Calculated properties

Calculations on NdAl2Ge2 (P-3m1) with PBEsol+SOC yield a calculated bandgap energy of 0.0 eV.